Simulation summary

Within r2SCAN, Fe3As (Cmcm, orthorhombic) is found to have an E_f of 0.0 eV/atom.
NiAl4GeO9 (P-1, triclinic) was studied in r2SCAN+U, where its E_f equals -2.8 eV/atom.
ZnBeS2 (Cm, monoclinic) was studied in r2SCAN, where its E_f equals -1.1 eV/atom.
Ag6Mn5AuF36 (P-1, triclinic) was studied in r2SCANh, where its E_f equals -2.0 eV/atom.
Within r2SCAN, ReRuAlSi2 (P3m1, trigonal) is found to have an E_f of -0.2 eV/atom.
Mo2NiB4 (Immm, orthorhombic) was studied in r2SCAN, where its E_f equals -0.2 eV/atom.
Within r2SCAN, LiTiB3 (R-3m) is found to have an E_f of -0.8 eV/atom.
NaCaO(OH) (Cmcm, orthorhombic) was studied in r2SCAN+rVV10, where its E_f equals -2.2 eV/atom.
Within r2SCAN+rVV10, InSb2Se3S3 (P-31m) is found to have an E_f of -0.3 eV/atom.
Y2Ta3Ge4 (P21/c, monoclinic) was studied in r2SCAN, where its E_f equals -0.7 eV/atom.
Cd17Te2 (P321) was studied in r2SCAN+rVV10, where its E_f equals 0.0 eV/atom.
NiPtPb3 (P-3m1, trigonal) (nonmagnetic calculation) was studied in r2SCAN, where its E_f equals -0.1 eV/atom.